First-principles data

crystal  symmetry  case  method  remark  result
gas-phase dissociative ionization e⁻ + HfCpCl3 → HfCl3 + Cp⁺ + 2 e⁻  -  -  r2SCAN-D4//ωB97X-D3(BJ)  not checked against measurements  thermochemical threshold energy at 0 K 12.50 eV
amorphous In-Ga oxide (In:Ga = 3:1)  -  O atom (neighbours Ga at 1.82 Å (which has 4 O), In at 2.08 Å (5 O), In at 2.13 Å (5 O)), defect-free, quenched sample 3, 1 eV broadening, energy scale calibrated to ZnO's measured peak  LAK with a full core hole on r2SCAN geometries  such values missed their lab check; a learned potential made the glass  onset of the O K-edge absorption (where the cross-section reaches 0.25 Mb) 531.54 eV; centroid of the O K-edge absorption (over 528 to 548 eV) 538.60 eV; peak energy of the O K-edge absorption (1st of 2 peaks) 534.3 eV; peak energy of the O K-edge absorption (2nd of 2 peaks) 539.4 eV
Σ61 (650)[001] symmetric tilt grain boundary in fcc Rh  -  -  r2SCAN meta-GGA  this method missed its lab check; a lower structure may exist; may depend on the cell's size  grain boundary energy 1.099 J/m²; excess volume per area 0.20 Å
gas-phase protolysis Ru(EtCp)2 + HI → Ru(EtCp)I + EtCpH  -  EtCpH: 1-ethylcyclopentadiene  ωB97X-D3(BJ)  -  Ru-C distance (reacting bond in the first reactant) 2.16 Å; Ru-C Mayer bond order (reacting bond in the first reactant) 2.42; Hirshfeld charge on the Ru in the first reactant 0.30 e; H-I distance (reacting bond in the second reactant) 1.61 Å; H-I Mayer bond order (reacting bond in the second reactant) 0.99
vapor-phase oxidative insertion of the acetylacetonate complex Rh(acac) into HCl yielding RhH(acac)Cl  -  acac: acetylacetonate  CCSD(T)//ωB97X-D3(BJ)  the same calculation in ωB97M-V missed its lab check on transition metals' reaction enthalpies; a ground state's spin is unsure  reaction enthalpy at 298 K -171.4 kJ/mol
β-Si₃N₄(0001) with 6.0 OH/nm² and 6.0 NH/nm²  -  bis(ethylcyclopentadienyl)ruthenium adsorbed, cell footprint 1.50 nm²  transition-state theory on rev-vdW-DF2//r2SCAN+rVV10  not checked against measurements; the slab has a lower form  Arrhenius activation energy of molecular desorption (250 °C) 0.65 eV; log10 of the rate constant of molecular desorption in s⁻¹ (150 °C) 10.0; log10 of the rate constant of molecular desorption in s⁻¹ (250 °C) 11.5; log10 of the rate constant of molecular desorption in s⁻¹ (350 °C) 12.5
monoclinic HfZrO₄ (HZO)  Pc, No. 7  Pt_{Hf} center, net magnetization 1 μB (q = +1), 0 μB (q = 0)  HSE06 hybrid DFT  the host also self-traps holes; such barriers missed their lab check, and real ones can be far lower  Marcus capture barrier (hole capture at charge 0) 0.00 eV
N-doped amorphous In-Ga-O (one N_O, In:Ga = 1:2)  -  on a host O site, original nearest neighbours Ga (1.81 Å), Ga (1.86 Å) and In (2.06 Å)  HSE06 hybrid DFT  a learned potential made the glass; not checked against measurements, and a related check on crystals missed; the RPA puts such levels lower in energy; one site in one model  transition level below conduction band (+1/-1) 0.95 eV
Cu substituting for one W atom at a depth of 1.5 Å in W(100)  -  -  rev-vdW-DF2  this method missed its lab check on pure metals  substitution energy (Cu taken from solid Cu, W returned to solid W) 1.41 eV; segregation energy (from the like site 4.6 Å deep, negative if this site is favored) -0.24 eV
bare Mo(110)  -  surface Mo atom (bonded to 10 Mo, and to Cl and Si of the adsorbate; 0.1 Å above the adsorbate-free surface's top heavy atom) beside the adsorbed product of the step SiH2Cl* → SiH2* + Cl* (earlier: SiH2Cl2 dissociates at its bond to Cl), coverage 0.89 per nm²  r2SCAN on r2SCAN+rVV10 geometries  the product may have lower forms  Bader charge of Mo (ground state) 0.28 e; Bader charge of Mo (with the core hole, counting its charge) -0.17 e
zinc blende aluminum arsenide  -  Siᵢ center, defect charge of +2  PBEsol (partly with r2SCAN force constants) + T-matrix  not checked against measurements; the defect's scattering is probably a little low; a weak resonance can come from the cell's size  resonant phonon-scattering frequency 1.7 THz
an α-In2Se3-type monolayer of Ga2S3 in its polar form  -  the polar form is taken with its fourfold metal below and sixfold above, in an applied vertical field D/ε0, positive upward, atoms held fixed, steps are vacuum above minus below, without the applied field's own drop  DFT-LDA  not checked against measurements  electrostatic potential step at 2 V/nm -17.5 mV
gaseous Au(PH3)  -  name: (phosphine)gold  B2GP-PLYP-D3(BJ)//ωB97X-D3(BJ)  not checked against measurements  vertical ionization energy 6.68 eV; adiabatic ionization energy 6.51 eV; vertical electron affinity 0.78 eV; adiabatic electron affinity 1.49 eV; anion vertical detachment energy 2.23 eV
bare monoclinic HfO₂(1̄11) substrate  -  ordered monolayer of the thiol C12H23F3S (R-SH → RS* + H*, R = 12,12,12-trifluorododecyl, H* on a surface anion), Γ = 2.29 molecules nm⁻², 1/cell  optB88-vdW on rev-vdW-DF2 geometries  this kind of calculation missed its lab check; such changes were mostly too negative  change in work function on coating (the step in the vacuum level, with no band bending) -0.43 eV
monoclinic InGaZnO₄ (IGZO)  P2/m, No. 10  Li_{Zn}-Sn_{In} pair, ordered cation sublattice, most stable configuration taken separately for each charge state  HSE06 hybrid DFT  the pair may not be bound; the supercell may bias an open shell's anisotropy; not checked against measurements  transition level above the valence band top at a hydrostatic volume change of -1.5% (+2/+1) 0.092 eV; transition level above the valence band top at a hydrostatic volume change of +1.5% (+2/+1) 0.233 eV; transition level above the valence band top at +2% biaxial strain in the (001) plane (+2/+1) 0.011 eV; transition level above the valence band top at -1% strain under uniaxial stress along [100] (+2/+1) 0.171 eV; transition level above the valence band top at +1% strain under uniaxial stress along [100] (+2/+1) 0.157 eV
clean Ru(0001) surface  -  C atom (in C10H24N3W; bonded to 3 H and N; one of 2 alike) of reacted W(NtBu)2(NMe2)2 (split into C10H24N3W (on Ru) and C2H6N (on Ru)), adsorbed at a surface density of 0.63 × 10¹⁴ per cm²  r2SCAN+rVV10  other products may be lower  shortest bond length C-H 1.09 Å; longest bond length C-H 1.10 Å; bond length C-N 1.46 Å; height above the adsorbate-free surface's top heavy atom 3.6 Å
Si2N2O  Cmc21  Al on Si's site next to interstitial H, charge +1, spin 1/2, about C1 symmetry, nucleus: Si with 1 O at 1.60 Å and 3 N at 1.70 to 1.77 Å, 1.77 Å from the atom with the most spin  PBEsol on HSE06 geometries  the isotropic part lacks core polarization  isotropic ²⁹Si hyperfine coupling a 14.1 MHz; axial ²⁹Si hyperfine coupling b (A∥ = a + 2b) -0.14 MHz
clean Cu(111) surface  -  reaction TaCl5 → TaCl4* + Cl* at a full inhibitor layer of aniline (bound by aniline → C6H6N* + ½ H2; 5.4 per nm²), cell footprint 1.48 nm²  rev-vdW-DF2//r2SCAN+rVV10  not checked against measurements; a surface atom is drawn up, over an unknown barrier; from a constrained structure, not a true saddle; its electronic state is in doubt  transition-state energy (relative to the separated reactants) 2.12 eV; activation barrier (from the adsorbed state) 2.48 eV; shift of the transition-state energy by the inhibitor (inhibited less uninhibited surface, each at its best site) 2.87 eV
isolated neutral Cr–Se diatomic system  -  lowest state found, impact parameter b = 0, vs. E_cm  scalar-relativistic ωB97M-V  not checked against measurements  distance of closest approach (at 1 eV) 1.740 Å; distance of closest approach (at 3 eV) 1.659 Å; distance of closest approach (at 10 eV) 1.492 Å; distance of closest approach (at 30 eV) 1.282 Å; distance of closest approach (at 100 eV) 1.021 Å; distance of closest approach (at 300 eV) 0.787 Å
amorphous SiO2 with 4.1 OH per nm²  -  bis(ethylcyclopentadienyl)ruthenium adsorbed on a full inhibitor layer of hexamethyldisilazane (bound by SiMe3(NHSiMe3) + H* → SiC3H9* + SiC3H11N; 2.8 per nm²), 1.45 nm² cell  ωB97M-V//r2SCAN+rVV10  not checked against measurements; one patch of a glass that a learned potential made; the slab has a lower form  molecular adsorption energy (negative if bound) -0.75 eV
a free-standing (001) film of 6 cation layers cut from polar orthorhombic (Pca21) Hf0.5Zr0.5O2  -  polar axis c, Hf and Zr in alternate planes, 1×2 cell, with 2 × (OH⁻ added on the positive face and H⁺ added on the negative face), doped with 1 Ge for Hf per 53 Å² cell, dopants in the outermost cation layer at the polarization's negative face  r2SCAN+rVV10  this method missed its lab check; includes a lasting rearrangement of the host  segregation energy from the film's middle (negative if favorable) -1.235 eV per Ge
gas-phase fragmentation of the rearranged IrH₂F₂⁺ cation to IrH₂F⁺ and atomic fluorine  -  -  ωB97M-V//ωB97X-D3(BJ)  not checked against measurements  dissociation energy at 0 K 4.19 eV
HF adsorbed on hydroxylated rutile SnO₂(110), with 4.7 terminal OH and 4.7 bridging OH per nm²  -  molecularly adsorbed at 0.78 per nm²  ωB97M-V//r2SCAN+rVV10  not checked against measurements; partly dissociated, with a bond stretched by over 18%; depends on the slab's thickness  adsorption energy (negative if bound) -0.65 eV
cleavage of the Si–N bond of the silicon nitride cluster model Si(OH)₃-N(SiH₃)₂ by HF in aqueous solution  -  associative pathway, 3 additional explicit waters, etchant concentration 1 mol/L  ωB97M-V/C-PCM//B3LYP-D4  this method missed its lab check; the change with temperature is unreliable; ωB97M-V's Si-N barriers are far below those from measured etch rates  log10 of the Eyring rate per bond in s⁻¹ (80 °C, 1 mol/L of etchant) -0.1